Simulation summary

NiSi2 (Fm-3m, cubic), +1% biaxial strain in the (001) plane / PBEsol / density of states within about 0.2 eV of the Fermi level: 0.298 states/eV per atom / mean Fermi velocity: 6.614 10⁵ m/s / energy relative to the unstrained cell: 0.898 meV/atom / mean in-plane stress, positive in tension: 1.387 GPa